{"compound": "orthorhombic Co₂W₂CS", "space_group": "Pmn2₁", "method": "PW91", "computed E_gap [eV]": 0.0}
{"compound": "monoclinic PbSnO₂", "space_group": "Cm", "method": "HSE06@PBE", "computed E_gap [eV]": 2.3}
{"compound": "monoclinic Ge₂Pb₅C", "space_group": "Pm", "method": "PBEsol", "computed E_gap [eV]": 0.0}
{"compound": "monoclinic AlGa₃P₄", "space_group": "Cm", "system": "under biaxial strain of -1.5% in the (001) plane", "method": "HSE06@PBE", "computed E_gap [eV]": 2.1}
{"compound": "monoclinic VNb₂TaO₁₀", "space_group": "Pm", "system": "under uniaxial strain of +2.4% in the [010] direction, other dimensions fixed", "method": "HSE06", "computed E_gap [eV]": 2.7}
{"compound": "quartz (silica)", "space_group": "P3₁21", "method": "PBEsol", "computed E_gap [eV]": 5.7, "expt.": "band gap 9.0 eV (quartz, approximate)"}
{"compound": "Ni15Al4Ge", "space_group": "P4/mmm", "system": "+1.5% shear strain between [110] and [001]", "method": "PBEsol", "computed E_gap [eV]": 0.0}
{"compound": "tetragonal BaSrTi₂O₆ (BST50)", "space_group": "P4/mmm", "system": "under biaxial strain of -3% in the (110) plane", "method": "optB88-vdW", "computed E_gap [eV]": 1.7, "expt.": "Ba0.5Sr0.5TiO3 (alloy, Pm-3m): optical gap 3.96 eV (film)"}
{"compound": "orthorhombic GeC₃", "space_group": "Pmm2", "method": "LDA", "computed E_gap [eV]": 0.7}
{"compound": "trigonal AlGaN₂", "space_group": "P3m1", "system": "-2.4% biaxial strain parallel to (11-20), zero out-of-plane strain", "method": "PBE", "computed E_gap [eV]": 2.9}
{"compound": "Pb3S2Se", "space_group": "C2/m", "system": "+4.5% shear strain between [001] and [010]", "method": "r²SCAN", "computed E_gap [eV]": 0.5}
{"compound": "trigonal SnPbBr₆", "space_group": "P312", "method": "HSE06", "computed E_gap [eV]": 2.3}
{"compound": "trigonal Zn₃BeTe₄", "space_group": "P3m1", "system": "+1.8% [1-100]/[0001] shear strain", "method": "PBEsol", "computed E_gap [eV]": 1.5}
{"compound": "monoclinic Si₄N₄SO", "space_group": "Cm", "method": "LDA", "computed E_gap [eV]": 4.5}
{"compound": "Nb2W2S5TeSe2", "space_group": "Pm", "system": "+3.38% shear strain between [010] and [100]", "method": "r2SCAN+D3(BJ)", "computed E_gap [eV]": 0.0}
{"compound": "rhombohedral Bi₂ZrMg", "space_group": "R-3m", "system": "under uniaxial strain of +1% in the [0001] direction, other dimensions fixed", "method": "PBE", "computed E_gap [eV]": 0.0}